Calculated properties

HISS predicts that Sb2AsS2 (space group C2/m, monoclinic) has a theoretical largest eigenvalue gap in the neighborhood of the Fermi level of 0.840 eV and a theoretical energy of the lowest unoccupied state relative to the highest occupied state of 0.840 eV.
PBEsol+D3 gives a (010)-oriented cesium tribromide surface (space group Pnma, orthorhombic) (film 16.4 angstroms in thickness) an ionization energy of 5.98 eV.
WC predicts that a neutral Zn-on-La antisite defect in BaLa2Zn3 (space group P4/mmm, tetragonal) (periodic cell with 24 atoms) has a mean density of states in a window of roughly ±0.4 eV centred on EF of 0.914 states/eV per atom.
DFT (r2SCAN) predicts that a neutral Ir vacancy (next to 6 La and 1 Ni) in La6Ir2PtNi (space group R3, rhombohedral) (periodic cell with 30 atoms) has a mean density of states in a window of roughly ±0.4 eV centred on EF of 0.862 states/eV per atom.
DFT (r2SCAN) gives AgGaP2S6 (space group C2, monoclinic) (remark: doubtful: it includes the strain energy of another functional's geometry) a heat of formation of -0.41 eV/atom.
DFT (r2SCAN) predicts that a neutral Ru-on-Al antisite in Ti3Ru4Al (space group Pmmm) (32-atom cell) has an average outward movement of the atoms coordinating the defect site of 0.005 angstrom and a largest displacement magnitude among host-lattice atoms of 0.026 angstrom.
DFT-LDA gives PbCd3Se2Te2 (space group Amm2, orthorhombic) a theoretical direct gap Eg,dir of 1.107 eV.
DFT (PBEsol) gives YNiAl2 (space group Cmcm, orthorhombic) a theoretical E_gap of 0.00 eV.
DFT (r2SCAN) predicts that KYSiSe3S (space group P21, monoclinic) has a heat of formation of -1.49 eV/atom.
r²SCAN+rVV10 gives a Co-on-Ni substitution in Nb3Ni (space group Pm-3n, cubic) (1 in every 8 substituted) a mean density of states in a window of roughly ±0.4 eV centred on EF of 1.059 states/eV per atom.
r²SCAN+D3(BJ)+SOC predicts that a Se-on-C substitution in Zr3AlC2 MAX phase (space group P63/mmc, hexagonal) (1 in every 12 substituted) has a mean density of states in a window of roughly ±0.4 eV centred on EF of 0.288 states/eV per atom.
DFT (r2SCAN) predicts that a Sn-on-In substitution in Sc3Rh2In3 (space group P-62m, hexagonal) (1 in every 9 substituted) has a mean density of states in a window of roughly ±0.4 eV centred on EF of 0.574 states/eV per atom.
DFT (r2SCAN) predicts that a thin (100)-oriented layer of CaVO3 (approximately 8 Å thick) has a magnetic moment of 0.20 μB/atom.
DFT (r2SCAN) gives Hf2O (space group Pnnm, orthorhombic) a bulk modulus B0 of 182 GPa.
DFT (PBEsol) predicts that a (001)-oriented VW2Si6 surface (space group C222, orthorhombic) (film 19.3 angstroms in thickness) has a surface formation energy of 2.38 J m-2.
DFT (r2SCAN) predicts that a (11-20)-oriented Hf2Ta2CN3 surface (space group P-3m1, trigonal) (film 6.1 angstroms in thickness) has a mean density of states in a window of roughly ±0.2 eV centred on EF of 0.343 states/eV per atom.
DFT-LDA gives PdNb2S4Se2 (space group C2/m, monoclinic) a mean density of states in a window of roughly ±0.2 eV centred on EF of 0.181 states/eV per atom.
DFT (r2SCAN) gives a (100)-oriented MgZn2S3 surface (space group Cmc21, orthorhombic) (film 5.8 angstroms in thickness) an ionization energy of 6.83 eV.
DFT (PBEsol) gives the (001) surface of Ag3Al (space group C2/c) (7.0 Å film) a surface formation energy of 1.01 J m-2.
DFT (PBEsol) predicts that a neutral Al vacancy (site 3 of 4) in GaAl4P4As (space group R3m) (70-atom cell) (remark: doubtful: the moment doesn't fit the electron count, so bands are partly filled on this k-mesh) has a theoretical largest eigenvalue gap in the neighborhood of the Fermi level of 1.032 eV and a theoretical energy of the lowest unoccupied state relative to the highest occupied state of 0.000 eV.
DFT (PBEsol) predicts that Zr3NO (space group R-3, rhombohedral) has a lowest ω_opt(Γ) (< 0 if imaginary) of 138.5 1/cm.
DFT (PBEsol) gives Ca2CuNiSi4 (space group Imm2, orthorhombic) a ρ of 3.769 g/cm^3, a mean nearest-neighbour (NN) spacing of 2.482 angstrom, an a-axis lattice constant of 3.857 angstrom, a b-axis length of 21.38 angstrom, a unit-cell parameter c of 6.725 angstrom and an avg. distance from Ni to its 6 NNs of 2.316 angstrom.
hybrid DFT (HSE06) gives a (010)-oriented AuSn3Sb surface (space group P21/c, monoclinic) (film 8.9 angstroms in thickness) a workfunction of 4.22 eV.
DFT (r2SCAN) predicts that N substituting for C (site 3 of 7) in Hf4Nb2TiC7 (space group Imm2) (1 in 14) has a ΔE_sub of -1.97 eV.